β-Ga2O3 in C2/m, S on O's site next to interstitial Ga, charge +1, on the Ga site with 6 O at 1.94 to 2.08 Å and the O site with 3 Ga at 1.84 to 1.94 Å; DFT-r2SCAN (remark: such values missed their lab check); initial-state ΔEB(O 1s) w.r.t. perfect crystal (avg. of 2 atoms at r = 2.0 Å from defect center, lower-valued of 2 site types at this r) 0.07 eV; initial-state ΔEB(O 1s) w.r.t. perfect crystal (one atom at r = 2.0 Å from defect center, higher-valued of 2 site types at this r) 0.43 eV; initial-state O 1s core-level binding-energy shift relative to the perfect crystal, averaged over 2 atoms 2.8 Å from the defect center 0.33 eV; initial-state O 1s core-level shift ΔEB with respect to the perfect crystal for the atom at 2.9 Å from the defect centre 0.06 eV; initial-state O 1s core-level shift ΔEB with respect to the perfect crystal for the atom at 3.1 Å from the defect centre 0.51 eV; initial-state O 1s core-level shift ΔEB with respect to the perfect crystal for the atom at 4.1 Å from the defect centre 1.18 eV
monoclinic HfO2 in P21/c, vacancy of O, charge 0, on the O site with 4 Hf at 2.14 to 2.25 Å; DFT-r2SCAN (remark: such values missed their lab check); O 1s binding energy shift from the defect-free crystal in the initial-state approximation, for one atom 2.5 Å from the defect centre (lower value of 2 site types at this distance) 0.09 eV; initial-state ΔEB(O 1s) w.r.t. perfect crystal (one atom at r = 2.5 Å from defect center, higher-valued of 2 site types at this r) 0.18 eV; initial-state O 1s core-level binding-energy shift relative to the perfect crystal, averaged over 2 atoms 2.6 Å from the defect center 0.11 eV; initial-state O 1s core-level shift ΔEB with respect to the perfect crystal for the atom at 2.7 Å from the defect centre 0.05 eV; initial-state O 1s core-level binding-energy shift relative to the perfect crystal, averaged over 2 atoms 2.9 Å from the defect center 0.01 eV; initial-state O 1s core-level shift ΔEB with respect to the perfect crystal for the atom at 3.0 Å from the defect centre 0.03 eV
monoclinic ZrO2 in P21/c, C on O's site next to Si on Zr's site, charge -2, on the O site with 4 Zr at 2.15 to 2.27 Å; DFT-r2SCAN (remark: such values missed their lab check); initial-state ΔEB(O 1s) w.r.t. perfect crystal (one atom at r = 3.2 Å from defect center, higher-valued of 2 site types at this r) -0.33 eV; initial-state O 1s core-level shift ΔEB with respect to the perfect crystal for the atom at 3.4 Å from the defect centre -0.35 eV; initial-state O 1s core-level shift ΔEB with respect to the perfect crystal for the atom at 3.7 Å from the defect centre -0.52 eV; initial-state O 1s core-level shift ΔEB with respect to the perfect crystal for the atom at 3.9 Å from the defect centre -0.39 eV; initial-state O 1s core-level shift ΔEB with respect to the perfect crystal for the atom at 5.0 Å from the defect centre -0.58 eV
alpha-quartz SiO2 in P3221, No. 154, H_i-B_Si pair, defect charge of 0; DFT-r2SCAN (remark: such values missed their lab check); initial-state O 1s core-level shift ΔEB with respect to the perfect crystal for the atom at 1.3 Å from the defect centre 0.04 eV; initial-state O 1s core-level shift ΔEB with respect to the perfect crystal for the atom at 1.5 Å from the defect centre -0.03 eV; initial-state O 1s core-level shift ΔEB with respect to the perfect crystal for the atom at 2.0 Å from the defect centre -0.13 eV; initial-state O 1s core-level shift ΔEB with respect to the perfect crystal for the atom at 2.2 Å from the defect centre -0.16 eV; initial-state Si 2p core-level shift ΔEB with respect to the perfect crystal for the atom at 2.7 Å from the defect centre -0.11 eV; initial-state Si 2p core-level shift ΔEB with respect to the perfect crystal for the atom at 2.8 Å from the defect centre 0.01 eV
α-Al2O3 in R-3c, C on Al's site next to interstitial O, charge +1; DFT-r2SCAN (remark: such values missed their lab check); initial-state O 1s core-level shift ΔEB with respect to the perfect crystal for the atom at 0.7 Å from the defect centre 3.29 eV; initial-state O 1s core-level shift ΔEB with respect to the perfect crystal for the atom at 1.7 Å from the defect centre 2.05 eV; O 1s binding energy shift from the defect-free crystal in the initial-state approximation, for one atom 1.8 Å from the defect centre (lower value of 2 site types at this distance) 2.12 eV; initial-state ΔEB(O 1s) w.r.t. perfect crystal (one atom at r = 1.8 Å from defect center, higher-valued of 2 site types at this r) 2.62 eV; initial-state O 1s core-level shift ΔEB with respect to the perfect crystal for the atom at 1.9 Å from the defect centre 3.11 eV; initial-state O 1s core-level shift ΔEB with respect to the perfect crystal for the atom at 2.4 Å from the defect centre -1.36 eV
α-quartz GeO2, V_O, defect charge of 0; DFT-r2SCAN (remark: such values missed their lab check); initial-state ΔEB(O 1s) w.r.t. perfect crystal (one atom at r = 2.8 Å from defect center, higher-valued of 2 site types at this r) -0.05 eV; initial-state O 1s core-level shift ΔEB with respect to the perfect crystal for the atom at 2.9 Å from the defect centre -0.21 eV; initial-state O 1s core-level shift ΔEB with respect to the perfect crystal for the atom at 3.0 Å from the defect centre 0.13 eV; initial-state O 1s core-level binding-energy shift relative to the perfect crystal, averaged over 2 atoms 3.2 Å from the defect center 0.03 eV; initial-state Ge 2p core-level shift ΔEB with respect to the perfect crystal for the atom at 3.3 Å from the defect centre 0.00 eV; initial-state O 1s core-level shift ΔEB with respect to the perfect crystal for the atom at 3.5 Å from the defect centre 0.09 eV
monoclinic HfZrO4 in Pc, No. 7, V_O-C_O pair, polar orthorhombic structure, (001) planes alternately occupied by hafnium and zirconium, -2 charge state, first oxygen site having 2 Hf neighbors at 2.13–2.25 Å and 2 Zr at 2.13–2.26 Å, the second having 2 Hf at 2.12–2.24 Å and 2 Zr at 2.15–2.26 Å; DFT-r2SCAN (remark: such values missed their lab check); initial-state O 1s core-level shift ΔEB with respect to the perfect crystal for the atom at 3.1 Å from the defect centre -0.37 eV; initial-state O 1s core-level shift ΔEB with respect to the perfect crystal for the atom at 3.2 Å from the defect centre -0.14 eV; initial-state O 1s core-level shift ΔEB with respect to the perfect crystal for the atom at 3.7 Å from the defect centre -0.11 eV; initial-state O 1s core-level shift ΔEB with respect to the perfect crystal for the atom at 3.9 Å from the defect centre -0.29 eV
bixbyite In2O3 in Ia-3, W on In's site next to interstitial O, charge +3, on the In site with 6 O at 2.13 to 2.23 Å; DFT-r2SCAN (remark: such values missed their lab check); initial-state O 1s core-level shift ΔEB with respect to the perfect crystal for the atom at 1.0 Å from the defect centre 3.71 eV; initial-state O 1s core-level shift ΔEB with respect to the perfect crystal for the atom at 1.5 Å from the defect centre 4.09 eV; initial-state O 1s core-level shift ΔEB with respect to the perfect crystal for the atom at 2.0 Å from the defect centre 2.15 eV; O 1s binding energy shift from the defect-free crystal in the initial-state approximation, for one atom 2.1 Å from the defect centre (lower value of 2 site types at this distance) 1.65 eV; initial-state ΔEB(O 1s) w.r.t. perfect crystal (one atom at r = 2.1 Å from defect center, higher-valued of 2 site types at this r) 1.87 eV; initial-state O 1s core-level shift ΔEB with respect to the perfect crystal for the atom at 2.7 Å from the defect centre 1.80 eV
cubic Y2O3 in Ia-3, interstitial H, charge -1; DFT-r2SCAN (remark: such values missed their lab check); initial-state O 1s core-level binding-energy shift relative to the perfect crystal, averaged over 3 atoms 2.5 Å from the defect center -0.40 eV; initial-state O 1s core-level binding-energy shift relative to the perfect crystal, averaged over 3 atoms 2.6 Å from the defect center -0.34 eV; initial-state O 1s core-level binding-energy shift relative to the perfect crystal, averaged over 3 atoms 3.7 Å from the defect center -0.23 eV; initial-state O 1s core-level binding-energy shift relative to the perfect crystal, averaged over 2 atoms 4.1 Å from the defect center -0.27 eV
monoclinic InGaZnO4 in P2/m, No. 10, V_Zn-Al_Zn pair, ordered rows of gallium and zinc, defect charge -1; DFT-r2SCAN (remark: such values missed their lab check); initial-state O 1s core-level shift ΔEB with respect to the perfect crystal for the atom at 1.4 Å from the defect centre -0.58 eV; initial-state O 1s core-level shift ΔEB with respect to the perfect crystal for the atom at 1.5 Å from the defect centre -0.61 eV; initial-state ΔEB(O 1s) w.r.t. perfect crystal (avg. of 2 atoms at r = 2.7 Å from defect center, lower-valued of 2 site types at this r) -1.10 eV; initial-state O 1s core-level binding energy shift relative to the pristine crystal, averaged over 2 atoms at 2.7 Å from the defect center (higher value of 2 inequivalent site types at that distance) -0.39 eV; initial-state O 1s core-level shift ΔEB with respect to the perfect crystal for the atom at 3.3 Å from the defect centre -0.32 eV; initial-state O 1s core-level shift ΔEB with respect to the perfect crystal for the atom at 3.4 Å from the defect centre -1.11 eV
MgO, H_i-F_O pair, defect charge of 0; DFT-r2SCAN (remark: such values missed their lab check); initial-state O 1s core-level binding-energy shift relative to the perfect crystal, averaged over 3 atoms 3.0 Å from the defect center -0.29 eV; initial-state O 1s core-level binding-energy shift relative to the perfect crystal, averaged over 3 atoms 3.2 Å from the defect center -0.19 eV
orthorhombic Si2N2O in Cmc21, No. 36, H_i-P_Si pair, defect charge of 0; DFT-r2SCAN (remark: such values missed their lab check); initial-state O 1s core-level shift ΔEB with respect to the perfect crystal for the atom at 1.7 Å from the defect centre 0.36 eV; N 1s binding energy shift from the defect-free crystal in the initial-state approximation, for one atom 1.8 Å from the defect centre (lower value of 2 site types at this distance) 0.36 eV; initial-state ΔEB(N 1s) w.r.t. perfect crystal (one atom at r = 1.8 Å from defect center, higher-valued of 2 site types at this r) 0.43 eV; N 1s binding energy shift from the defect-free crystal in the initial-state approximation, for one atom 2.6 Å from the defect centre (lower value of 2 site types at this distance) -0.12 eV; initial-state ΔEB(N 1s) w.r.t. perfect crystal (one atom at r = 2.6 Å from defect center, higher-valued of 2 site types at this r) 0.11 eV; initial-state Si 2p core-level shift ΔEB with respect to the perfect crystal for the atom at 2.6 Å from the defect centre 0.15 eV
rutile SnO2 in P42/mnm, No. 136, N_O, defect charge of -1; DFT-r2SCAN (remark: such values missed their lab check); initial-state O 1s core-level shift ΔEB with respect to the perfect crystal for the atom at 2.7 Å from the defect centre -0.73 eV; initial-state O 1s core-level binding-energy shift relative to the perfect crystal, averaged over 8 atoms 3.0 Å from the defect center -0.47 eV; initial-state O 1s core-level binding-energy shift relative to the perfect crystal, averaged over 2 atoms 3.2 Å from the defect center -0.41 eV; initial-state O 1s core-level shift ΔEB with respect to the perfect crystal for the atom at 3.4 Å from the defect centre -0.27 eV
zircon (ZrSiO4), H_i, defect charge of +1; DFT-r2SCAN (remark: such values missed their lab check); initial-state ΔEB(O 1s) w.r.t. perfect crystal (one atom at r = 2.9 Å from defect center, higher-valued of 2 site types at this r) 0.53 eV; initial-state O 1s core-level shift ΔEB with respect to the perfect crystal for the atom at 3.3 Å from the defect centre 0.27 eV; initial-state O 1s core-level shift ΔEB with respect to the perfect crystal for the atom at 3.4 Å from the defect centre 0.45 eV; initial-state O 1s core-level shift ΔEB with respect to the perfect crystal for the atom at 4.3 Å from the defect centre 0.51 eV
anatase TiO2 in I41/amd, No. 141, H_i-Y_Ti pair, defect charge of 0; DFT-r2SCAN (remark: such values missed their lab check); initial-state O 1s core-level shift ΔEB with respect to the perfect crystal for the atom at 3.5 Å from the defect centre -0.32 eV; initial-state O 1s core-level binding-energy shift relative to the perfect crystal, averaged over 2 atoms 3.8 Å from the defect center -0.03 eV; initial-state O 1s core-level shift ΔEB with respect to the perfect crystal for the atom at 4.1 Å from the defect centre 0.05 eV; initial-state O 1s core-level shift ΔEB with respect to the perfect crystal for the atom at 5.6 Å from the defect centre -0.20 eV
cubic Sc2O3, V_O, defect charge of 0; DFT-r2SCAN (remark: such values missed their lab check); initial-state O 1s core-level shift ΔEB with respect to the perfect crystal for the atom at 4.2 Å from the defect centre 0.06 eV
rhombohedral perovskite LaAlO3, Sn_Al, defect charge of +1; DFT-r2SCAN (remark: such values missed their lab check); initial-state O 1s core-level binding-energy shift relative to the perfect crystal, averaged over 6 atoms 2.0 Å from the defect center 0.64 eV
wurtzite ZnO in P63mc, Li on Zn's site, charge -1; DFT-r2SCAN (remark: such values missed their lab check); initial-state O 1s core-level binding-energy shift relative to the perfect crystal, averaged over 4 atoms 2.0 Å from the defect center -1.08 eV
wurtzite BeO in P63mc, No. 186, V_O, defect charge of -2; DFT-r2SCAN (remark: such values missed their lab check); initial-state O 1s core-level binding-energy shift relative to the perfect crystal, averaged over 2 atoms 2.9 Å from the defect center -2.45 eV; initial-state O 1s core-level shift ΔEB with respect to the perfect crystal for the atom at 4.6 Å from the defect centre -2.42 eV